Computed values

When the 237Np Mössbauer spectrum of TlCuNpBr6 (P-31c) is calculated with r²SCAN+rVV10, the δ$_{IS}$ (Np, rel. to NpAl$_{2}$) is 0.00 mm/s.